According to PET-OMat-S (machine-learned potential), Zn2TeS (Pmc21, no. 26) has an enthalpy of mixing ΔH_mix from the P63mc end members ZnS and ZnTe of 42.73 meV/atom.
At the HSE06 hybrid DFT level, Zn8Te7S (P3m1, no. 156) (remark: doubtful: it includes the strain energy of another functional's geometry) shows an enthalpy of mixing ΔH_mix from the P63mc end members ZnS and ZnTe of 22.62 meV/atom.